Computed values

formula, symmetry, system, theory, remark, result
BaThBr6, Pmma, "interstitial Ba, in the growth that favours it most", r²SCAN+rVV10 with HSE06 band edges, further charges may be stable, formation energy with Fermi level in mid gap 0.27 eV
yttrium scandium oxide YScO3, P6_3cm, "(10-10) surface plane, top layer O, then YScO, O and YScO3", DFT (r2SCAN), -, outer atoms move out from slab middle (O) 0.00 Å
ferroelectric orthorhombic ZrO2, -, tungsten incorporated on the zirconium sublattice, DD-RSH-CAM, further charges may be stable, transition level above valence band (+2/+1) 3.37 eV; transition level below conduction band (+2/+1) 3.08 eV; transition level above valence band (+1/0) 3.67 eV; transition level below conduction band (+1/0) 2.78 eV; transition level above valence band (0/-1) 4.97 eV; transition level below conduction band (0/-1) 1.48 eV
Al2TeSe2, I4_1md, silicon incorporated on the aluminum sublattice, hybrid DFT (HSE06), -, transition level above valence band (+1/-1) 1.92 eV; transition level below conduction band (+1/-1) 1.36 eV
wurtzite AlN, P63mc, Hf on Al's site next to a vacancy of N, DFT (r2SCAN), -, transition level above valence band (+3/+2) -0.04 eV; transition level above valence band (+2/+1) 2.24 eV; transition level above valence band (+1/0) 2.74 eV; transition level above valence band (0/-1) 3.75 eV; transition level above valence band (-1/-2) 4.36 eV
Na3AgO2, Ibam, C on O's site, hybrid DFT (HSE06), -, transition level above valence band (+1/0) 1.06 eV; transition level below conduction band (+1/0) 1.21 eV
gallium aluminum nitride GaAl2N3, Cc, "gallium vacancy, under the most favorable growth conditions for the defect", r²SCAN with HSE06 band edges, -, formation energy with Fermi level at valence band top (charge +3) 4.92 eV; formation energy with Fermi level at valence band top (charge -2) 11.85 eV; formation energy with Fermi level at valence band top (charge -3) 15.16 eV
CrNb3S6, P6322, "(10-11) surface, ending in S over Nb, S, S, Nb, S, S, Nb, S and Cr", DFT (r2SCAN), -, work function 4.57 eV
(010)-oriented Ag2TeS3 surface, Cmc2_1, "top layer Ag2S2, then S", r²SCAN+rVV10, -, calculated gap at face 1.16 eV
Zr0.625Mn0.375O2, P2_1/c, disordered solid solution, hybrid DFT (HSE06), -, calculated band gap 2.67 eV
HfZrO4, Pc, "F on O's site next to Si on Hf's site, an ordered alloy", hybrid DFT (HSE06), some electrons of Si_Hf(-2) may be the host's own, binding energy (positive if they attract) (F_O(+1) + Si_Hf(-2) → F_O–Si_Hf(-1)) 0.64 eV
cupromolybdite (Cu3Mo2O9), -, "(001) surface plane, top layer O, then O and Mo", DFT (r2SCAN), -, surface energy 0.36 J/m²